Simulation summary

Substitutional copper on the tin site (CuSn) in rutile stannic oxide (P4<sub>2</sub>/mnm) (total magnetic moment 3 μB for q = 0 and 2 μB for q = -1) was studied in HSE (remark: the spin is unsure; such values missed their lab check), where its 1D effective phonon energy ħΩ, charge 0, 0/-1 CCD equals 29 meV, its energy released on relaxing charge state -1 from the equilibrium geometry of charge state 0 to its own equals 1.11 eV, its dimensionless Huang–Rhys coupling constant S for the defect relaxing in charge state -1 from its charge 0 geometry equals 28, its 1D effective phonon energy ħΩ, charge -1, 0/-1 CCD equals 34 meV and its emission linewidth at 0 K for electron capture by the 0 charge state equals 0.51 eV.
Within r2SCAN+rVV10//rev-vdW-DF2, Rh(EtCp)(chd) adsorbed on Rh(211) precovered with 7.9 NH per nm² (1.78 nm² cell, chd: 1,3-cyclohexadiene) (remark: the same calculation in rev-vdW-DF2 missed its lab check on clean surfaces; the slab's lower magnetic state isn't used) is found to have an adsorption energy E<sub>ads</sub> (negative = bound) of -1.39 eV.
a bilayer of MoSiGeN4 (N-Ge-N-Mo-N-Si-N from the bottom) on MoSiGeN4 (N-Si-N-Mo-N-Ge-N from the bottom) in AbBcBbA AbBcBbA stacking (anion positions in capital letters, lowest atomic plane first) was studied in optB86b-vdW (remark: not checked against measurements), where its ΔE relative to AbBcBbA BcCaCcB stacking equals 61.49 meV per unit cell and its vertical separation between the closest atomic planes of neighboring layers equals 3.386 Å.
Within DD-PBE0 on HSE06 geometries, In on Si's site next to Pt on Si's site in diamond cubic Si (Fd-3m) (charge 0, spin 1/2, about Cs symmetry, nucleus: Pt with 3 Si at 2.32 to 2.34 Å and 1 In at 2.63 Å, part of the defect, 2.34 Å from the atom with the most spin) is found to have a site spin magnetisation (Voronoi-cell integration) of 0.174 electrons.
Within r2SCAN-D4/SMD//B3LYP-D4, the aqueous cleavage of the Ge-O bond of Ge(SiH3)3-OH (a cluster model of SiGe) by HCl (3 further explicit waters, etchant at 1 mol/L, its parts already together, associative path) (remark: this method missed its lab check) is found to have a Gibbs free energy of the reactant complex relative to the separated reactants at 25 °C of 11.9 kJ mol⁻¹, a free energy of the Ge–Cl bond-forming transition state TS1 relative to the isolated reactants at 25 °C of 32.9 kJ mol⁻¹, a Gibbs free energy of the intermediate (adduct) relative to the separated reactants at 25 °C of -5.2 kJ mol⁻¹ and a Gibbs energy ΔG of the post-reactive complex relative to the reactants at infinite separation (25 °C) of -9.2 kJ mol⁻¹.
Within GGA-PBEsol, the band of the torsion of NH2 bonded to Ga (mixed with the Ga-N stretch of NH2 bonded to Ga; the 2nd highest in wavenumber of 4 such; one mode per cell) on GaN(0001) surface with 75% of the surface Ga sites terminated by NH<sub>2</sub> and 25% by NH<sub>3</sub> (1.0 nm² supercell) (remark: not checked against measurements; the slab has an unscreened polarization field; rough, from few k-points) is found to have an infrared intensity per cell, sum of the two in-plane polarizations of 0.1 km/mol.
Within r²SCAN, nitrogen on the boron site (NB) in c-boron nitride (charge -1, Cs symmetry, atom: the defect's N, with 2 N as neighbours) is found to have a ∠N–N–N of 124 deg.
A Zn atom (bonded to 4 O; 3.66 Å from the defect) at an O vacancy holding one H (charge -1; as H on metal; the missing O was bonded to 2 Ga and 1 Zn; nearest metals Ga at 1.5 Å, Ga at 1.6 Å, Zn at 2.0 Å, Ga at 3.5 Å and Zn at 3.5 Å) in a-InGaZnO (In:Ga:Zn = 1:3:2) was studied in HSE06 on r2SCAN geometries (remark: such values missed their lab check; a learned potential made the glass; metals trap two of the electrons, and in HSE06 such forms are almost never as stable as charge +1), where its C_Q(⁶⁷Zn) equals -26.8 MHz.
A scandium–silicon defect pair (ScHf–SiHf) in ordered Hf<sub>0.5</sub>Zr<sub>0.5</sub>O<sub>2</sub> (Pc) (polar orthorhombic phase, Hf and Zr in alternate (001) planes, charge 0, spin 1/2, about C1 symmetry, nucleus: O with 1 Sc at 2.04 Å, 1 Zr at 2.10 Å and 1 Hf at 2.17 Å, 2.93 Å from the atom with the most spin) was studied in HSE (remark: a lower, rearranged state exists), where its isotropic hyperfine interaction with the oxygen-17 nucleus equals -4.66 MHz, its anisotropic ¹⁷O hyperfine coupling constant b (A∥ = a + 2b) equals -3.66 MHz, its electric quadrupole interaction constant eQV_zz/h of O-17 equals 1.39 MHz, its asymmetry parameter of the electric-field-gradient (EFG) tensor equals 0.48, its site spin magnetisation (Voronoi-cell integration) equals 0.020 electrons and its s contribution to the site's PAW-sphere spin magnetisation equals 0.001 electrons.
Within r2SCAN+rVV10, the reaction As-Se + H2 → As-H + H-Se of one molecule with one As-Se bond in a-As<sub>2</sub>Se<sub>3</sub> (at one 2.46 Å bond picked as typical, with the attacked As bonded to 3 Se, and the leaving Se to 1 Se and 1 As at an angle of 108° to the bond) (remark: this method missed its lab check on reaction energies; a learned potential made the glass) is found to have a reaction energy relative to the gas-phase molecule and the pristine glass (negative = exothermic) of 0.34 eV.
A surface O atom (bonded to 3 Hf, and to Al of the adsorbate; 1.6 Å below the adsorbate-free surface's top heavy atom) beside the adsorbed product of the step O-H* + O-AlMe(OiPr)* → (O)2Al(OiPr)* + CH4 (earlier: AlMe2(OiPr) monomer binds at O-H and loses Me as CH4) on hydroxylated (-111) surface of monoclinic HfO<sub>2</sub> with 2.3 terminal and 2.3 bridging OH groups per nm² (θ = 0.76 nm⁻²) was studied in r2SCAN ΔSCF on r2SCAN+rVV10 geometries (remark: its lab check passed, but had no case like this; the product may have lower forms), where its BE(O 1s) relative to E<sub>vac</sub> of the surface prior to adsorption (single-line experimental calibration) equals 535.36 eV, its O 1s BE shift from the substrate signal equals 0.16 eV, its initial-state contribution to the O 1s core-level shift relative to the substrate peak equals -0.15 eV and its screening component of the substrate-referenced oxygen 1s binding-energy shift equals 0.31 eV.
Within r²SCAN, an O atom (bonded to 3 Ga; 3.16 Å from the defect) at interstitial H (charge -1; as H on metal; nearest metals Ga at 1.7 Å, Ga at 1.9 Å, Ga at 2.8 Å, Ga at 3.2 Å and Ga at 3.3 Å) in amorphous Ga<sub>2</sub>O<sub>3</sub> (remark: such values missed their lab check; a learned potential made the glass; usually not the lowest form at this charge) is found to have a ¹⁷O quadrupole coupling constant (C_Q) of 6.58 MHz and an EFG tensor asymmetry of 0.33.
Within HISS + transition-state theory with a kT/h prefactor, a near-interface Si dangling bond with three O back-bonds at SiO<sub>2</sub>/Si-strained Si<sub>0.5</sub>Ge<sub>0.5</sub>(001) (3.6 Å into the amorphous SiO2 from interface 2, total charge 0, reaction: Si-Cl + H2O → Si-OH + HCl) (remark: one path at one site in one model; the reactants have a lower arrangement; not checked against measurements) is found to have a log10 of the ZPE-corrected forward rate constant in s⁻¹ at 125 °C of -2.3 and a log10 of the ZPE-corrected forward rate constant in s⁻¹ at 400 °C of 4.1.
Within HSE, substitutional nitrogen on the sulfur site (NS) in ordered GeSe<sub>0.75</sub>S<sub>0.25</sub> (P-1) (ordered alloy) (remark: a lower state may be missing; not checked against measurements) is found to have an E(0/-) - E<sub>VBM</sub> of 0.14 eV and an E<sub>CBM</sub> - E(0/-) of 1.32 eV.
the gas-phase reaction WO<sub>2</sub>ClF + HF → WO<sub>2</sub>F<sub>2</sub> + HCl was studied in ωB97M-V//ωB97X-D3(BJ) (remark: this method missed its lab check on activation energies), where its enthalpy of activation at 298 K (singlet pathway, from separated reactants) equals 27.8 kJ mol⁻¹.
One impact of a neutral 25 eV Ar atom on low-quartz SiO<sub>2</sub>(0001) with 9.7 geminal silanols per square nanometre, in which 6.3 OH per square nanometre have been exchanged for F (normal incidence, impact parameter 0.42 Å to a topmost F and 1.70 Å to H at 0.1 Å below the top, T = 0 K) was studied in r2SCAN molecular dynamics (remark: not checked against measurements; one trajectory, not a mean), where its post-relaxation number of broken bonds between the remaining slab atoms equals 1 and its number of new slab bonds among the atoms that stay, after relaxing equals 2.